Simulation summary

r2SCAN run on rock-salt OY finished: enthalpy of formation = -2.99 eV/atom
r2SCAN run on V2Mo3 (R-3m) finished: enthalpy of formation = -0.14 eV/atom
r2SCAN run on CuRbS2 (Cmcm) finished: enthalpy of formation = -0.68 eV/atom
r2SCAN run on TaV2O4F2 (P42/mnm) finished: enthalpy of formation = -2.91 eV/atom